Calculated properties

When a vacancy of Ge in alpha-quartz GeO2 [P3121] (charge -2, atom: O with 2 Ge at 1.75 to 1.91 Å, part of the defect) is calculated with r2SCAN, the QTAIM atomic charge of O in the ground state is -1.23 e and the defect-induced change in the Bader charge on oxygen is 0.03 e.
When an antiparallel bilayer of MoS2 in AbA AcA stacking (sites lettered from the bottom, anions in capitals) is calculated with optB86b-vdW (remark: not checked against measurements; sensitive to the choice of valence shells), the relative energy with respect to AbA BaB stacking is 66.77 meV per unit cell and the van der Waals gap (distance between facing atomic planes) is 3.607 angstrom.
When Pca2_1 ZrO<sub>2</sub>:Sn with 6.25% Sn on the cation sublattice and 3.12% uncompensated O vacancies on the O sublattice (stress-free, one quasi-random Zr30Sn2O62 cell, uniform polarization reversal with oxygen crossing the cation planes, through Pbcm) is calculated with r²SCAN+rVV10 (remark: not checked against measurements), the polarisation switching barrier is 113.6 meV per formula unit, the ΔE between final and initial polarization states, E<sub>final</sub> − E<sub>initial</sub>, with dopants kept on their original sites is 0.0 meV per formula unit and the spontaneous polarization P<sub>s</sub> (half the switched charge along c) is 65.7 μC cm⁻².
We ran transition-state theory on optB88-vdW//r²SCAN+rVV10 on MoF6 adsorbed on a full inhibitor layer of acetylacetone (enol) (bound by Hacac → C5H7O2* + ½ H2; 3.4 per nm²) on clean TiN(100) surface (1.78 nm² cell) (remark: not checked against measurements; each molecule is taken to wait as the bound ion; its electronic state is in doubt; the adsorbed precursor is ionized, so this holds only at about one per cell; with estimated vibrations) and found that its Arrhenius activation energy of molecular desorption at 400 °C is 1.83 eV, its lg(k<sub>des</sub>/s⁻¹), molecular desorption, T = 250 °C is -2.3, its lg(k<sub>des</sub>/s⁻¹), molecular desorption, T = 400 °C is 1.6 and its lg(k<sub>des</sub>/s⁻¹), molecular desorption, T = 550 °C is 4.1.
When the first transition state for cleavage of the Si–N bond in the SiCN cluster model Si(CH<sub>3</sub>)(NH<sub>2</sub>)<sub>2</sub>-NHSiH<sub>3</sub> by HF<sub>2</sub>⁻ in aqueous solution (3 further explicit waters, etchant at 1 mol/L, associative path; at this point: Si-F forms) is calculated with B3LYP-D4/C-PCM, the distance between the central Si and the leaving N is 1.717 angstrom, the imaginary frequency (absolute value) is 92 1/cm, the length of the forming Si–F bond is 2.310 angstrom and the angle between the incoming and leaving groups at the reaction center is 79 °.
When the C-C pair (CSi–CSi) in beta-Si<sub>3</sub>N<sub>4</sub> [P6<sub>3</sub>/m] (charge -2, Cs symmetry, local vibrational mode: the 2nd highest of 3 found about its light atoms, in a phonon gap) is calculated with r2SCAN (remark: further local modes may be missing), the fractional contribution to the mode's kinetic energy from the larger contributor of 2 nitrogen atoms 1.50 Å from the defect's carbon is 0.15, the fractional contribution to the mode's kinetic energy from the smaller contributor of 2 nitrogen atoms 1.50 Å from the defect's carbon is 0.15, the fraction of the mode's kinetic energy on one of the two C atoms of the defect is 0.11, the mode kinetic energy fraction on the second of the defect's two C atoms is 0.11, the fractional contribution to the mode's kinetic energy from the larger contributor of 2 nitrogen atoms 1.47 Å from the defect's carbon is 0.10 and the fractional contribution to the mode's kinetic energy from the smaller contributor of 2 nitrogen atoms 1.47 Å from the defect's carbon is 0.09.
We ran r²SCAN+rVV10//rev-vdW-DF2 on the reaction MoHCp(CO)3* + H* → MoH(CO)3* + CpH* on Mo(110) (remark: the same calculation in rev-vdW-DF2 missed its lab check; only an estimate, as no saddle converged; further bonds break past the saddle) and found that its E<sub>a</sub> relative to separately adsorbed reactants is 3.47 eV.
We ran ωB97X-D3(BJ) on the transition state of the gas-phase abstraction RhCl3 + SiH3 → RhCl2 + SiH3Cl (doublet path) and found that its imaginary frequency ν‡ (absolute value) is 136 1/cm, its length of the additional Rh-Si bond between the two reactants is 2.58 angstrom, its bond order (Mayer) of the additional Rh···Si bonding interaction between the reactants is 0.44, its total Hirshfeld charge of the reactant 1 fragment is -0.09 e and its N<sub>α</sub> − N<sub>β</sub> on the first reactant fragment is 1.01.
When the gas-phase reaction SiMe3(NHSiMe3) + NH3 → SiMe2(NH2)(NHSiMe3) + CH4 is calculated with PBE0-D3(BJ) (remark: not checked against measurements; the barrier from the reactants' complex may be much higher), the ΔH^‡ at 298 K for one step, referenced to isolated reactants is 193.3 kJ mol⁻¹ and the ΔS‡ (298 K, 1 bar), one step, relative to separated reactants is -156 J/(mol K).
We ran r2SCAN on monoclinic HfO<sub>2</sub> (P21/c) alloyed with In and Ta at 3.12% and 3.12% of the metal sites, respectively (stress-free, one quasi-random Hf30InTaO64 cell) (remark: not checked against measurements) and found that its energy relative to the polar orthorhombic Pca2_1 phase is -58.6 meV per formula unit.
When indium-doped TiO<sub>2</sub> anatase (2 In in place of titanium and 1 vacant oxygen site in 12 formula units) (lowest arrangement found, stress-free, space group P1, the ideal anatase cell's axes a ≤ b, single domain at 0 K and fixed strain) is calculated with LDA (remark: the same calculation in r2SCAN+rVV10 missed its lab check), the a-axis large-signal dielectric constant κ for a ±1 MV/cm field swing is 35.5, the electric-field-induced polarisation at 1 MV/cm along the stiffer of the ±a directions is 3.02 μC cm⁻², the energy stored per unit volume at 1 MV/cm along a, in the less easily polarised sense is 1.50 J/cm³, the field-induced polarization along a at 1 MV/cm (softer sense) is 3.09 μC cm⁻² and the W<sub>st</sub> (1 MV/cm, E ∥ a, softer sense) is 1.55 J/cm³.
We ran rev-vdW-DF2 on the reaction CH2C(O)O* + O* → CHC(O)O* + OH* on Rh(211) (remark: this method missed its lab check) and found that its E<sub>a</sub> relative to separately adsorbed reactants is 1.41 eV.
We ran r²SCAN-D4//ωB97X-D3(BJ) on the gas-phase dissociative ionization e⁻ + MoCl3(OtBu) → MoCl2(OtBu) + Cl⁺ + 2 e⁻ (remark: not checked against measurements) and found that its thermochemical threshold at 0 K is 16.66 eV.
We ran r²SCAN+rVV10//rev-vdW-DF2 on the elementary step Al(CH<sub>3</sub>O)I<sub>2</sub>* + * → Al(CH<sub>3</sub>O)I* + I* on Al<sub>3</sub>Ta(110) with Al termination (remark: this method puts whole depositions too far uphill) and found that its reaction energy at infinite separation of the adsorbed species is 0.53 eV.
We ran PBE0-D3(BJ)//ωB97X-D3(BJ) on the Cl⁺ + Ni + 2e⁻ channel in the electron ionization of gas-phase NiCl (remark: not checked against measurements; the double hybrid and the other functionals disagree) and found that its thermochemical threshold at 0 K is 16.72 eV.
When an In atom (with a share of the trapped electrons; neighbours O at 2.05, 2.09, 2.15 and 2.23 Å; nearest metal In at 2.91 Å; 2.16 Å from the defect) at an O vacancy holding one H (charge -1; as H on metal; the missing O was bonded to 3 In and 1 Ga; nearest metals In at 1.7 Å, Ga at 2.2 Å, In at 2.2 Å, Ga at 2.5 Å and Ga at 3.5 Å) in non-crystalline In-Ga oxide of metal composition In:Ga = 2:1 is calculated with r²SCAN ΔSCF (remark: not checked against measurements; a learned potential made the glass; metals trap two of the electrons, and in HSE06 such forms are almost never as stable as charge +1; without the cell's charged background, about 0.2 eV higher per unit of positive charge), the In 3d chemical shift in binding energy, referenced to the average of all In sites in the defect-free film is -0.42 eV.
When (ethylcyclopentadienyl)(pyrrolyl)ruthenium adsorbed on amorphous WO<sub>3</sub> with 4.1 × 10¹⁴ OH/cm² (model of W native oxide) (1.46 nm² cell) is calculated with r²SCAN+rVV10 (remark: not checked against measurements; one patch of a glass that a learned potential made), the adsorption energy of the intact molecule, negative when bound is -1.53 eV.
When P-site S (SP) in c-BP (charge +1, no free-carrier scattering) is calculated with HSE06 (partly with r²SCAN force constants) + T-matrix and Boltzmann transport (remark: the same calculation in r2SCAN missed its lab check on dopants that give free carriers), the critical defect concentration for a 10% drop in κ<sub>L</sub> at room temperature is 2.4e+20 cm^-3.
We ran RPBE//r²SCAN+rVV10 on the reaction N(surface) + 3 HF(g) → 3 F(surface) + NH3(g) on AlN(10-10), starting from the clean surface, with 2.2 N per nm² each exchanged for 3 F (0.93 nm² cell) (remark: not checked against measurements) and found that its mean energy of reaction for building up this coverage from zero is -5.82 eV and its coverage-averaged reaction energy, 1.1 nm⁻² → this coverage is -5.42 eV.
We ran transition-state theory on ωB97M-V//r²SCAN+rVV10 on the reaction O-Hf(NEt2)3* + H2O → O-Hf(NEt2)2(OH)* + HNEt2 (co-reactant's ligand exchange; following O-H* + Hf(NEt2)4 → O-Hf(NEt2)3* + HNEt2; the grafted Hf is bonded to two O of the surface) on hydroxylated monoclinic HfO<sub>2</sub>(-111) with 2.3 terminal and 2.3 bridging OH/nm² (1.31 nm² cell) (remark: r2SCAN+rVV10 missed its lab check on barriers; a higher saddle may lie on the way; the barrier may be largely the molecule's release from another site) and found that its log10(rate/s⁻¹) per free site from the gas at 1 Torr, 300 °C is -2.8, its log10(rate/s⁻¹) per free site from the gas at 1 Torr, 400 °C is -2.1, its log10 k<sub>ads</sub>→TS (k in s⁻¹) at 100 °C is -10.8, its log10 k<sub>ads</sub>→TS (k in s⁻¹) at 200 °C is -5.8, its log10 k<sub>ads</sub>→TS (k in s⁻¹) at 300 °C is -2.5 and its log10 k<sub>ads</sub>→TS (k in s⁻¹) at 400 °C is -0.2.
We ran ωB97X-D3(BJ) on gaseous SbF4⁻ (singlet, anion of: antimony tetrafluoride) and found that its net atomic charge of antimony in the Hirshfeld scheme is 0.42 e, its minimum Hirshfeld charge on a single F atom is -0.40 e and its highest net charge on an individual fluorine atom from Hirshfeld population analysis is -0.31 e.
We ran a collision-limit estimate on PBE0-D3(BJ) on the gas-phase reaction [GaMe2(OtBu)]2 → 2 GaMe2(OtBu) (remark: not checked against measurements) and found that its log10(k∞,max/s⁻¹) at 200 °C is 0.1, its log10(k∞,max/s⁻¹) at 300 °C is 3.7 and its log10(k∞,max/s⁻¹) at 400 °C is 6.3.
We ran ωB97M-V//ωB97X-D3(BJ) on gaseous TiF4 (name: titanium tetrafluoride) and found that its fluorine 2p content of the orbital vacated by vertical electron removal is 100 % and its root-mean-square orbital radius r<sub>rms</sub> of the electron removed by vertical ionization is 1.8 angstrom.
When NH<sub>2</sub>(ad) on an Ir(111) slab preloaded with 1.2 C5H4Et groups per nm² (1.61 nm² cell) is calculated with RPBE//rev-vdW-DF2 (remark: the same calculation in rev-vdW-DF2 missed its lab check on clean surfaces; the clean surface's cell may differ in width), the ΔΔE_ads vs. clean surface (positive = weaker binding) is 0.19 eV.